First-principles data

With r2SCAN+DMFT at 600 K with no U on the anions, we obtain for SrNi₂(AsO₄)₂ (R3̄) a DMFT absorption onset (α = 5 μm⁻¹) in the insulating state of 4.5 eV, a solar absorptance α_s of the 200 nm insulating film (DMFT) of 0.00 %, an optical absorption coefficient α at λ = 633 nm (DMFT) of 0.0 per μm, a R(633 nm) from DMFT of 10 % and a paramagnetic-phase gap from DMFT optics of 3.2 eV.
With r2SCAN+DMFT at 600 K with no U on the anions, we obtain for V(PO₄)(OH) (P1̄) a DMFT absorption onset (α = 5 μm⁻¹) in the insulating state of 2.8 eV, a solar absorptance α_s of the 200 nm insulating film (DMFT) of 24 %, an optical absorption coefficient α at λ = 633 nm (DMFT) of 0.7 per μm and a R(633 nm) from DMFT of 14 %.
With PBEsol+DMFT at 600 K with no U on the anions, we obtain for Co2Te3O8 (C2/c) a DMFT absorption onset (α = 5 μm⁻¹) in the insulating state of 3.0 eV, an optical absorption coefficient α at λ = 633 nm (DMFT) of 0.0 per μm, a R(633 nm) from DMFT of 16 %, a paramagnetic-phase gap from DMFT optics of 2.4 eV and an α_sol (200 nm film, DMFT) of 8.7 %.
With r2SCAN+DMFT at 600 K with no U on the anions, we obtain for NiGeTeO₆ (P3̄1c) a DMFT absorption onset (α = 5 μm⁻¹) in the insulating state of 3.6 eV, an α_sol (200 nm film, DMFT) of 3 %, an optical absorption coefficient α at λ = 633 nm (DMFT) of 0.0 per μm, a R(633 nm) from DMFT of 12 % and a paramagnetic-phase gap from DMFT optics of 2.5 eV.